{"formula": "Ba4SrAu2O8", "sg": "I4/mmm, No. 139", "case": "neutral Vac_Ba defect, 60-atom supercell", "xc": "DFT-r2SCAN", "average outward displacement of the defect's nearest neighbors [Å]": -0.029, "greatest distance moved by any host atom [Å]": 2.877}
{"formula": "Ge8S3Te5", "sg": "Cm", "case": "neutral Te vacancy (site 3 of 3), 32-atom cell", "xc": "DFT-PBEsol", "average outward displacement of the defect's nearest neighbors [Å]": -0.225, "greatest distance moved by any host atom [Å]": 0.606}
{"formula": "FeRhPdZn", "sg": "F-43m, No. 216", "case": "neutral Zn_Pd defect, 32-atom supercell", "xc": "DFT-r2SCAN", "average outward displacement of the defect's nearest neighbors [Å]": 0.004, "greatest distance moved by any host atom [Å]": 0.025}
{"formula": "SrPd2Ga", "sg": "R-3m, No. 166", "case": "neutral Vac_Ga defect (site 1 of 2), 48-atom supercell", "xc": "DFT-r2SCAN", "average outward displacement of the defect's nearest neighbors [Å]": 0.093, "greatest distance moved by any host atom [Å]": 0.119}